{"compound": "Ag3HfSc4", "space_group": "P4/mmm", "method": "DFT-r2SCAN", "density of states at the Fermi energy including spin-orbit interaction [per eV per atom]": 0.86}
{"compound": "Fe7Pt6", "space_group": "R-3m", "method": "DFT-r2SCAN", "density of states at the Fermi energy including spin-orbit interaction [per eV per atom]": 0.56, "cohesion energy calculated with SO coupling [eV/atom]": 5.03}
{"compound": "FeGa2NiPt4", "space_group": "P4/mmm", "method": "DFT-r2SCAN", "density of states at the Fermi energy including spin-orbit interaction [per eV per atom]": 0.65}
{"compound": "AuGa2Pd2", "space_group": "P4/mbm", "method": "DFT-r2SCAN", "density of states at the Fermi energy including spin-orbit interaction [per eV per atom]": 0.30}